Simulation summary

Formula & Symmetry & Theory & Result & expt. \\
\hline
trigonal YZn$_4$Al$_4$P$_8$ & P3m1, trigonal & PBEsol, at 300 K with vibrations & atomic volume at 300 K with phonon contributions (PBEsol) 19.74 Å^3/atom & - \\
CsGaSe$_2$-mC16 & C2/c, monoclinic & DFT (r2SCAN) & high-frequency dielectric constant ε$_∞$ (r2SCAN) 4.17 & - \\
SrZnOS & P63mc & DFT (r2SCAN) & density 4.35 g/cm³; E$_{hull}$ (compound itself excluded from the hull) -3 meV per atom; E$_{coh}$ per atom 4.32 eV per atom & - \\
MgCuSn & F-43m & DFT (r2SCAN) & density 5.82 g/cm³; E$_{hull}$ (compound itself excluded from the hull) -33 meV per atom; E$_{coh}$ per atom 3.14 eV per atom; density of states at the Fermi level 0.33 per eV per atom & - \\
cubic OsHg$_3$ & Pm-3m, cubic & DFT (r2SCAN) & volume per atom 18.6 Å^3/atom & - \\
InSn2Br4Cl & I4/mcm & DFT (r2SCAN) & magnetization M 0.00 μ_B/atom & - \\
rhombohedral TaTeS & R3m, rhombohedral & rev-vdW-DF2 & magnetization M 0.00 μ_B/atom & - \\
SrHI & Pnma & r2SCAN+rVV10 & density 4.45 g/cm³; E$_{coh}$ per atom 3.25 eV per atom & SrHI (PbClF type, P4/nmm): density = 4.43 g/cm³ (298 K) \\